{"compound": "MgSc3S4", "space_group": "Pm-3m", "method": "r2SCAN meta-GGA", "shear modulus [GPa]": 60, "Young's modulus [GPa]": 150}
{"compound": "Nb2O3F3", "space_group": "C2/c", "method": "r2SCAN+rVV10", "formation energy [eV per atom]": -3.15}
{"compound": "Ca3Mg6Si5", "space_group": "P63/m", "system": "(11-22) surface", "method": "r2SCAN meta-GGA", "remark": "may be polar", "surface energy [J/m²]": 0.96}
{"compound": "Ta2VN3", "space_group": "P-62m", "method": "r2SCAN meta-GGA", "formation energy [eV per atom]": -1.31}
{"compound": "lithium metatitanate", "space_group": "Imm2", "method": "r2SCAN+U", "bulk modulus [GPa]": 117}
{"compound": "Mg2PN3", "space_group": "Cmc21", "method": "r2SCAN meta-GGA", "bulk modulus [GPa]": 162}
{"compound": "GeBrF", "space_group": "Pna21", "method": "DD-r2SCANH with spin-orbit coupling", "excess of the least direct gap over the band gap by DD-r2SCANH [eV]": 0.13}
{"compound": "Nb2SiTe4", "space_group": "P21/c", "system": "temperature: 300", "method": "r2SCAN+rVV10", "lattice thermal conductivity in r2SCAN with dispersion forces at 300 K in the best direction [W/(m K)]": 18.5, "mean lattice thermal conductivity with one isotope of each element at 300 K by the Boltzmann equation in r2SCAN [W/(m K)]": 12.80, "share of the heat-carrying phonons' scattering that is by four-phonon collisions at 300 K by the Boltzmann equation in r2SCAN [%]": 3.0, "free path beyond which half of the heat is carried at 300 K by the Boltzmann equation in r2SCAN [nm]": 116.5, "lattice thermal conductivity along a at 300 K by the Boltzmann equation in r2SCAN [W/(m K)]": 18.51, "lattice thermal conductivity along b at 300 K by the Boltzmann equation in r2SCAN [W/(m K)]": 17.38}
{"compound": "lutetium(III) oxide", "space_group": "R-3c", "method": "G₀W₀@r2SCAN, before the exciton", "theoretical band gap by G0W0, before the exciton [eV]": 6.40}
{"compound": "antiperovskite Co3CuN(100) slab", "method": "r2SCAN meta-GGA", "surface energy [J/m²]": 2.02}
{"compound": "Ba2AlTaO6", "space_group": "Fm-3m", "method": "r2SCAN meta-GGA", "magnetic moment [μB per atom]": 0.00}
{"compound": "Tc3O8", "space_group": "Cmmm", "system": "gap: HSE06, wavelength: 365, period: 100, width: 30, height: 150", "method": "Meep, on r2SCAN", "wire-grid extinction ratio at 365 nm [dB]": 22.3, "wire-grid transmittance at 365 nm [%]": 66}
{"compound": "Pd2Cu11Zn7(115) slab", "space_group": "P4/mmm", "method": "r2SCAN meta-GGA", "work function [eV]": 4.79}
{"compound": "YSc2Ti3B12", "space_group": "P6/mmm", "method": "r2SCAN meta-GGA", "resistivity at 300 K of a square wire 8 nm wide in r2SCAN, with any correction for spin-orbit coupling [μΩ cm]": 18.6, "Drude lifetime of the electrons at 300 K in r2SCAN, with any correction for spin-orbit coupling [fs]": 22.3, "phonon-limited resistivity at 77 K by Ziman's formula [μΩ cm]": 0.25, "plasma energy in r2SCAN, with any correction for spin-orbit coupling [eV]": 5.19, "rise of the phonon-limited resistivity with temperature at 300 K in r2SCAN, with any correction for spin-orbit coupling [% per K]": 0.540, "ratio of the highest to the lowest resistivity by direction in r2SCAN, with any correction for spin-orbit coupling": 1.27}
{"compound": "ZrTa2O7", "space_group": "I-4m2", "method": "r2SCAN meta-GGA", "density [g/cm³]": 6.72, "energy above competing phases [meV/atom]": 16, "cohesive energy [eV/atom]": 7.42}
{"compound": "Al2BiP", "space_group": "I-42d", "method": "r2SCAN+rVV10", "density [g/cm³]": 4.81, "energy above competing phases [meV/atom]": 66, "cohesive energy [eV/atom]": 3.69}
{"compound": "Ba2Ge4Te3Se7", "space_group": "R32", "method": "r2SCAN+rVV10", "formation energy [eV per atom]": -0.76}
{"compound": "NiSc4N3", "space_group": "P4/mmm", "method": "r2SCAN meta-GGA", "density [g/cm³]": 4.60, "energy above competing phases [meV/atom]": 97, "cohesive energy [eV/atom]": 6.04, "states at Fermi level [per eV per atom]": 0.23}
{"compound": "CrTiN2", "space_group": "R-3m", "method": "r2SCAN meta-GGA", "formation energy [eV per atom]": -1.37}
{"compound": "Pb6Lu2O9", "space_group": "Cccm", "method": "r2SCAN meta-GGA", "bulk modulus [GPa]": 37}
{"compound": "titania", "space_group": "Pbcn", "method": "r2SCAN meta-GGA", "electronic permittivity by r2SCAN": 6.88, "experiment": "TiO2 (rutile, P42/mnm): electronic permittivity 7.37 (weighted mean over directions)"}
{"compound": "Be2PdS3", "space_group": "P42/mmc", "method": "r2SCAN meta-GGA", "formation energy [eV per atom]": -0.95}
{"compound": "Ta4WGa3C(21-30) slab", "space_group": "P6322", "method": "r2SCAN meta-GGA", "work function [eV]": 4.70}
{"compound": "LiTiOF3", "space_group": "P21", "method": "r2SCANh", "electronic permittivity": 2.97, "lowest optical vibration at Γ [cm⁻¹]": 87, "highest vibration at Γ, with the longitudinal shift [cm⁻¹]": 957}
{"compound": "Ag2AuSb", "space_group": "I4/mmm", "method": "G₀W₀@r2SCAN", "lifetime of electrons at 2 eV by G0W0 [fs]": 12.9, "inelastic mean free path of electrons at 2 eV by G0W0 [nm]": 13.7, "inelastic mean free path of electrons at 5 eV by G0W0 [nm]": 3.1, "lifetime of holes at 2 eV by G0W0 [fs]": 12.1, "inelastic mean free path of holes at 2 eV by G0W0 [nm]": 10.4}
{"compound": "zinc-blende gallium(III) phosphide(110) slab", "space_group": "F-43m", "method": "r2SCAN meta-GGA", "surface energy [J/m²]": 0.91, "experiment": "surface energy 1.9 J/m² (zinc-blende, (110) face)"}
{"compound": "KBe4AlAsP3", "space_group": "Imm2", "method": "r2SCAN+rVV10", "density [g/cm³]": 2.65, "energy above competing phases [meV/atom]": 63, "cohesive energy [eV/atom]": 3.83}
{"compound": "Ra4ZrTi2SnO12", "space_group": "P63mc", "method": "HSE06 hybrid DFT", "magnetic moment [μB per atom]": 0.00}
{"compound": "Sr3Ti2TaO9", "space_group": "P-3c1", "system": "double counting: following, bands: r2scan, kelvin: 600, wavelength: 5000", "method": "r2SCAN+DMFT at 600 K with no U on the anions, paramagnetic", "energy of the lowest plasmon by DMFT, for the best-conducting or the mean polarisation [eV]": 1.29}
{"compound": "Cu(BF4)F", "space_group": "P21/c", "method": "derived from displacements and Berry phases for the dielectric response (r2SCAN)", "lowest polar vibration [cm⁻¹]": 113}
{"compound": "Ni4Ga3Ge", "space_group": "Im-3m", "method": "r2SCAN meta-GGA", "magnetic moment [μB per atom]": 0.00}
{"compound": "Ca8Mg2NiPt", "space_group": "P422", "method": "r2SCAN meta-GGA", "bulk modulus [GPa]": 30}